Computed values

Calculations on InGaZnO4 (R3m) with Nb on 25% of the In sites (3.1×10²¹ cm⁻³) (crystal with Ga and Zn in separate layers, periodic array of neutral dopants, at the undoped r2SCAN lattice, site symmetry 3m, no spin-orbit coupling) with HSE06 on r2SCAN geometries (remark: not checked against measurements; another form is close in energy, and other methods may prefer it; its carriers are neither clearly free nor bound) yield a shift of the valence band edge on doping (aligned at the host's cores) of -0.011 eV, a spectral weight kept by the valence band edge of 98 %, a share of the valence band edge on Nb of 0.1 % and a spin splitting of the valence band edge (minority minus majority) of 0.008 eV.